Simulation summary

| formula | case | functional | remark | result |
|---|---|---|---|---|
| vapor-phase oxidative addition (OA) step Mo(CO)5 + HCl → MoHCl(CO)5 | - | CCSD(T)//ωB97X-D3(BJ) | the same calculation in ωB97M-V missed its lab check on activation energies; part of the path wasn't followed, so the barrier may be higher; its basis overbinds saddles with such heavy atoms, so the barrier is probably too low | activation enthalpy at 298 K (from separated reactants, singlet path) -14.9 kJ/mol |
| gas-phase reaction SiHCl3 + NH3 → SiCl3(NH2) + H2 | - | PBE0-D3(BJ) | not checked against measurements; the barrier from the reactants' complex may be much higher | activation enthalpy at 298 K (one step, from separated reactants) 138.6 kJ/mol; activation entropy at 298 K and 1 bar (one step, from separated reactants) -143 J/(mol K) |
| the gas-phase reaction Mo(NEt2)5 → Mo(NHEt)(NEt2)4 + C2H4 | - | ωB97M-V//PBE0-D3(BJ) | not checked against measurements | activation enthalpy at 298 K (one step) 264.8 kJ/mol; Gibbs energy of activation at 298 K and 1 bar (one step) 262 kJ/mol; Gibbs energy of activation at 500 K and 1 bar (one step) 261 kJ/mol; Gibbs energy of activation at 700 K and 1 bar (one step) 261 kJ/mol |
| gas-phase reaction GeH3(OEt) → GeH4 + MeCHO | - | ωB97M(2)//PBE0-D3(BJ) | not checked against measurements | activation enthalpy at 298 K (one step) 272.4 kJ/mol |
| vapor-phase conversion of Nb(CH3)3Cl2 and AlH3 into NbH(CH3)2Cl2 and AlH2(CH3) by exchange of ligands | - | PW6B95-D3(BJ)//ωB97X-D3(BJ) | not checked against measurements; the saddle lies below the separated products | activation enthalpy at 298 K (from separated reactants, singlet path) -65.3 kJ/mol |
| the gas-phase reaction SbH2(OEt) → SbH3 + MeCHO | - | PBE0-D3(BJ) | not checked against measurements | activation enthalpy at 298 K (one step) 212.8 kJ/mol; activation entropy at 298 K and 1 bar (one step) -1 J/(mol K) |
| gas-phase reaction Si(nPr)(OMe)3 → SiH(OMe)3 + propene | - | ωB97M-V//PBE0-D3(BJ) | not checked against measurements | activation enthalpy at 298 K (one step) 321.2 kJ/mol; Gibbs energy of activation at 298 K and 1 bar (one step) 329 kJ/mol; Gibbs energy of activation at 500 K and 1 bar (one step) 332 kJ/mol; Gibbs energy of activation at 700 K and 1 bar (one step) 334 kJ/mol |
| gas-phase reaction PH2(OiPr) → PH2(OH) + propene | - | r2SCAN-D4//PBE0-D3(BJ) | not checked against measurements | activation enthalpy at 298 K (one step) 211.8 kJ/mol |
| gas-phase addition reaction Ru[C(CH2)3](CO)2 + N2H4 → Ru(NH2)2[C(CH2)3](CO)2 | tmm: trimethylenemethane | ωB97M-V//ωB97X-D3(BJ) | this method missed its lab check on activation energies; spin-contaminated | activation enthalpy at 298 K (from separated reactants, singlet path) 186.0 kJ/mol |
| abstraction reaction AlH(CH3)2 + Cl → AlH(CH2)(CH3) + HCl in the gas phase | - | PW6B95-D3(BJ)//ωB97X-D3(BJ) | the same calculation in ωB97M-V missed its lab check on activation energies; the saddle lies below the separated products | activation enthalpy at 298 K (from separated reactants, doublet path) -42.6 kJ/mol |
| the gas-phase abstraction PtCl2(CO)2 + CH3 → PtCl(CO)2 + CH3Cl | - | PW6B95-D3(BJ)//ωB97X-D3(BJ) | the same calculation in ωB97M-V missed its lab check on activation energies; strong spin-orbit coupling is left out | activation enthalpy at 298 K (from separated reactants, doublet path) 39.2 kJ/mol |
| vapor-phase oxidative addition (OA) step NiCl2 + H2O → NiH(OH)Cl2 | - | ωB97M-V//ωB97X-D3(BJ) | this method missed its lab check on activation energies | activation enthalpy at 298 K (from separated reactants, triplet path) 311.0 kJ/mol |
| the gas-phase reaction Si(nPr)(OMe)3 + HF → Si(nPr)F(OMe)2 + MeOH | - | ωB97M(2)//PBE0-D3(BJ) | not checked against measurements; the barrier from the reactants' complex may be much higher | activation enthalpy at 298 K (one step, from separated reactants) 50.4 kJ/mol |
| gas-phase reaction GaH3 + H2S → GaH2(SH) + H2 | - | PBE0-D3(BJ) | not checked against measurements; the barrier from the reactants' complex may be much higher | activation enthalpy at 298 K (one step, from separated reactants) 13.6 kJ/mol; activation entropy at 298 K and 1 bar (one step, from separated reactants) -129 J/(mol K) |
| gas-phase reaction SiH3(OSiH3) → SiH2 + SiH3(OH) | - | PBE0-D3(BJ) | not checked against measurements; the saddle lies below the separated products | activation enthalpy at 298 K (one step) 323.3 kJ/mol; activation entropy at 298 K and 1 bar (one step) 4 J/(mol K) |
| gas-phase reaction MoF6 + NH3 → MoF5(NH2) + HF | - | ωB97M(2)//PBE0-D3(BJ) | not checked against measurements; the barrier from the reactants' complex may be much higher | activation enthalpy at 298 K (one step, from separated reactants) 76.9 kJ/mol |